Computed values

Compound  Symmetry  System  Functional  Remark  Result  measured
SrPdRhGe2  I-4m2  neutral Ge-on-Pd antisite, 25-atom cell, from the pure elements  HSE06  doubtful: it includes the strain energy of another functional's geometry  E_form 1.67 eV  -
Ag3RhPt5  Fmm2  -  PET-OMAD-S (machine-learned potential)  -  transverse acoustic velocity vT in polycrystalline form 1.914 km s⁻¹; Debye temperature (elastic) 258.5 K  -
monoclinic zinc germanium phosphide  No. 5  -  MN12-SX  -  calculated energy band gap 0.54 eV  ZnGeP2 (chalcopyrite, I-42d): band gap = 2.2 eV (298 K)
monoclinic Co₅FeHf₄Mn₂  No. 12  -  r2SCAN  -  D(E) averaged from about 0.4 eV below to about 0.4 eV above EF 0.681 states/eV per atom; spin polarization near the Fermi level -27.60 %; largest single-site spin moment (m_max) 2.900 μ_B  -
BaAl  R-3m  Si substituting for Al, 1 in 14  LDA  doubtful: it includes the strain energy of another functional's geometry  ΔE_sub -0.77 eV  -
SnB2TiO6  R-3  Zr substituting for Ti, 1 in 4  HISS  doubtful: the cells may differ in a second way, such as a distortion that only some of them made, so their differences needn't come from the stated change  calculated widest gap in the density of states around EF 4.045 eV; calculated ε(lowest unoccupied) − ε(highest occupied) 4.045 eV  -
tetragonal B₂Mo₃  No. 127  substitutional As impurity at the Mo site (As_{Mo}) (6-fold site), 1 of 18 replaced  PBEsol  -  D(E) averaged from about 0.4 eV below to about 0.4 eV above EF 0.510 states/eV per atom  -
monoclinic CoFe₃Mn (010) surface  No. 8  3.9 Å slab  HSE06  doubtful: it includes the strain energy of another functional's geometry  surface energy σ 1.99 J/m^2  -